First-principles data

amorphous 74.2ZrO2·12.4Al2O3·13.5TiO2 by r2SCAN+rVV10 (remark: a learned potential made the glass) → average Al Born effective charge Z* 3.11 e, average O Born effective charge Z* -2.46 e, average Ti Born effective charge Z* 4.73 e, average Zr Born effective charge Z* 5.12 e
amorphous In42Zn35Ga23 oxide by r2SCAN+rVV10 (remark: a learned potential made the glass) → average Ga Born effective charge Z* 2.95 e, average In Born effective charge Z* 3.24 e, average O Born effective charge Z* -2.10 e, average Zn Born effective charge Z* 2.14 e
amorphous In91Hf9 oxide by r2SCAN+rVV10 (remark: a learned potential made the glass) → average Hf Born effective charge Z* 5.00 e, average In Born effective charge Z* 3.29 e, average O Born effective charge Z* -2.23 e
amorphous 69SnO2·16WO3·15ZnO by r2SCAN+rVV10 (remark: a learned potential made the glass) → average O Born effective charge Z* -2.02 e, average Sn Born effective charge Z* 4.15 e, average W Born effective charge Z* 5.37 e, average Zn Born effective charge Z* 2.26 e
amorphous Si0.71Ca0.29O0.437N0.849 by r2SCAN+rVV10 (remark: a learned potential made the glass) → average Ca Born effective charge Z* 2.42 e, average N Born effective charge Z* -2.36 e, average O Born effective charge Z* -2.02 e, average Si Born effective charge Z* 3.07 e
amorphous 62.4SiO2·15.6B2O3·16.2ZnO·5.8CaO by r2SCAN+rVV10 (remark: a learned potential made the glass) → average B Born effective charge Z* 2.18 e, average Ca Born effective charge Z* 2.35 e, average O Born effective charge Z* -1.60 e, average Si Born effective charge Z* 3.17 e, average Zn Born effective charge Z* 1.89 e
amorphous Hf85Mg10La5 oxide by r2SCAN+rVV10 (remark: a learned potential made the glass) → average Hf Born effective charge Z* 4.94 e, average La Born effective charge Z* 4.32 e, average Mg Born effective charge Z* 2.19 e, average O Born effective charge Z* -2.47 e
amorphous (SnO2)0.548(ZnO)0.376(In2O3)0.075 by r2SCAN+rVV10 (remark: a learned potential made the glass) → average In Born effective charge Z* 3.32 e, average O Born effective charge Z* -2.08 e, average Sn Born effective charge Z* 4.01 e, average Zn Born effective charge Z* 2.20 e
amorphous 75SiO2·25Y2O3 by r2SCAN+rVV10 (remark: a learned potential made the glass) → average O Born effective charge Z* -1.88 e, average Si Born effective charge Z* 3.22 e, average Y Born effective charge Z* 3.63 e
amorphous 38.5ZnO·37.3SnO2·18In2O3·6.2Ga2O3 by r2SCAN+rVV10 (remark: a learned potential made the glass) → average Ga Born effective charge Z* 3.02 e, average In Born effective charge Z* 3.29 e, average O Born effective charge Z* -2.09 e, average Sn Born effective charge Z* 3.97 e, average Zn Born effective charge Z* 2.19 e
amorphous (ZrO2)0.61(TiO2)0.39 by r2SCAN+rVV10 (remark: a learned potential made the glass) → average O Born effective charge Z* -2.61 e, average Ti Born effective charge Z* 5.06 e, average Zr Born effective charge Z* 5.39 e
amorphous (ZrO2)0.87(TiO2)0.13 by r2SCAN+rVV10 (remark: a learned potential made the glass) → average O Born effective charge Z* -2.60 e, average Ti Born effective charge Z* 4.90 e, average Zr Born effective charge Z* 5.26 e
amorphous 56ZnO·30GeO2·14WO3 by r2SCAN+rVV10 (remark: a learned potential made the glass) → average Ge Born effective charge Z* 3.40 e, average O Born effective charge Z* -1.89 e, average W Born effective charge Z* 5.06 e, average Zn Born effective charge Z* 2.24 e
amorphous 80TeO2-5Li2O-15Nb2O5 (mol%) by r2SCAN+rVV10 (remark: a learned potential made the glass) → average Li Born effective charge Z* 1.18 e, average Nb Born effective charge Z* 5.99 e, average O Born effective charge Z* -2.24 e, average Te Born effective charge Z* 4.33 e
amorphous Ge33Si8Se29S30 by r2SCAN+rVV10 (remark: a learned potential made the glass) → average Ge Born effective charge Z* 2.19 e, average S Born effective charge Z* -1.71 e, average Se Born effective charge Z* -1.43 e, average Si Born effective charge Z* 2.58 e
amorphous 61.4HfO2·20.5Al2O3·18.1SiO2 by r2SCAN+rVV10 (remark: a learned potential made the glass) → average Al Born effective charge Z* 2.96 e, average Hf Born effective charge Z* 4.77 e, average O Born effective charge Z* -2.16 e, average Si Born effective charge Z* 3.41 e
amorphous 37.6La2O3·22.4Al2O3·40HfO2 by r2SCAN+rVV10 (remark: a learned potential made the glass) → average Al Born effective charge Z* 2.75 e, average Hf Born effective charge Z* 4.67 e, average La Born effective charge Z* 4.08 e, average O Born effective charge Z* -2.37 e
amorphous Ge12Si15Se73 by r2SCAN+rVV10 (remark: a learned potential made the glass) → average Ge Born effective charge Z* 2.28 e, average Se Born effective charge Z* -0.85 e, average Si Born effective charge Z* 2.29 e
amorphous Ge38As7Se55 by r2SCAN+rVV10 (remark: a learned potential made the glass) → average As Born effective charge Z* 0.45 e, average Ge Born effective charge Z* 2.22 e, average Se Born effective charge Z* -1.56 e
amorphous Sn76Mg19Ga5 oxide by r2SCAN+rVV10 (remark: a learned potential made the glass) → average Ga Born effective charge Z* 2.95 e, average Mg Born effective charge Z* 2.19 e, average O Born effective charge Z* -2.03 e, average Sn Born effective charge Z* 4.03 e
amorphous 30.2Ta2O5·28.6Al2O3·41.3TiO2 by r2SCAN+rVV10 (remark: a learned potential made the glass) → average Al Born effective charge Z* 3.17 e, average O Born effective charge Z* -2.27 e, average Ta Born effective charge Z* 5.78 e, average Ti Born effective charge Z* 4.67 e
amorphous Sb40Te8Se52 by r2SCAN+rVV10 (remark: a learned potential made the glass) → average Sb Born effective charge Z* 3.22 e, average Se Born effective charge Z* -2.23 e, average Te Born effective charge Z* -1.84 e
amorphous Sb46S54 by r2SCAN+rVV10 (remark: a learned potential made the glass) → average S Born effective charge Z* -2.19 e, average Sb Born effective charge Z* 2.58 e
amorphous 60HfO2·40WO3 by r2SCAN+rVV10 (remark: a learned potential made the glass; the cells have voids) → average Hf Born effective charge Z* 5.19 e, average O Born effective charge Z* -2.19 e, average W Born effective charge Z* 5.34 e